DFT results

Nb3TaC4 (Pm-3m) was studied in DFT (PBEsol), where its atomic volume equals 11.0 Å3/atom. VHfSi2O7 (C2) was studied in HISS, where its atomic volume equals 11.6 Å3/atom. Within DFT (LDA), InNiRuSc (F-43m) is found to have an atomic volume of 15.1 Å3/atom. Within hybrid DFT (HSE06), HfTi2SiO8 (Cmm2) (at 3 GPa) is found to have an atomic volume of 10.1 Å3/atom. Within DFT (LDA), Cu2InGaS4 (I-4) (-0.75% uniaxial strain along [110]) is found to have an atomic volume of 19.0 Å3/atom. AuSrBaP (F-43m) was studied in DFT (r2SCAN), where its atomic volume equals 28.6 Å3/atom. Within MACE-MPA-0 (machine-learned potential), MoCs2O2S2 (C2/c) (-2.4% biaxial strain parallel to (001)) is found to have an atomic volume of 29.8 Å3/atom. Zn4CdSe2Te3 (R3m) (-1% strain applied along the [1-100] axis) was studied in HISS+SOC, where its atomic volume equals 27.1 Å3/atom. Within hybrid DFT (HSE06), MoHfWO6 (P1) (remark: not the ground state) is found to have an atomic volume of 18.6 Å3/atom. Hf2PdSi2 (Immm) was studied in DFT (r2SCAN), where its atomic volume equals 16.5 Å3/atom. Within DFT (r2SCAN), In2AuAg (P-3m1) is found to have an atomic volume of 22.6 Å3/atom. Al4P3As (R-3m) was studied in PET-OMAD-S (machine-learned potential), where its atomic volume equals 16.4 Å3/atom.